Computed values

GeC7 [Cm]
functional: AM05
remark: doubtful: it includes the strain energy of another functional's geometry
enthalpy of mixing ΔH_mix with respect to pure P63/mmc germanium and P63/mmc carbon: 656.1 meV/atom